With r2SCAN+rVV10, we obtain for LaRh3Ge2 (21-31) (P6/mmm) a work function Φ of 4.15 eV.
With DFT-r2SCAN, we obtain for AgAu5Ge (112) (P4/mmm) a work function Φ of 4.99 eV.
Calculations on Sc3IrO6 (0001) (R-3) with DFT-r2SCAN yield a work function Φ of 5.12 eV.
With DFT-r2SCAN, we obtain for Ni5ZnGa2 (110) (Cmmm) (non-spin-polarized) a work function Φ of 4.35 eV.
Calculations on Ti5C4O (0001) (R-3m) with DFT-r2SCAN yield a work function Φ of 4.47 eV.
Calculations on BaPd2SnSb (010) (P2_1/m) with DFT-r2SCAN yield a work function Φ of 3.76 eV.
With DFT-r2SCAN, we obtain for Ti3VMo (31-1) (C2/m) a work function Φ of 3.63 eV.
With DFT-r2SCAN, we obtain for the (01-15) surface of Zr2Zn3Al (R-3m) a work function Φ of 3.96 eV.
With DFT-r2SCAN, we obtain for Er2GaAl3 (11-26) (R-3m) a work function Φ of 3.74 eV.
With r2SCAN+rVV10, we obtain for Li2Si (10-11) (R-3m) a work function Φ of 2.72 eV.
With DFT-r2SCAN, we obtain for V2Ru (116) (I4/mmm) a work function Φ of 4.07 eV.
With DFT-r2SCAN, we obtain for UTaC2 (10-14) (R-3m) a work function Φ of 2.92 eV.